Calculated properties

Crystal  Symmetry  System  Functional  Remark  Nearest-neighbour distance d_NN of Ce (neighbour: N), charge +4 [Å]  Cerium displacement from the lattice site in the +4 charge state [Å]  Nearest-neighbour distance d_NN of Ce (neighbour: N), charge +3 [Å]  Cerium displacement from the lattice site in the +3 charge state [Å]  Nearest-neighbour distance d_NN of Ce (neighbour: N), charge +1 [Å]  Cerium displacement from the lattice site in the +1 charge state [Å]
Si2CN4  Aea2  Ce on C's site  DD-RSH-CAM  this charge state isn't settled  2.50  2.24  2.53  2.12  1.84  1.68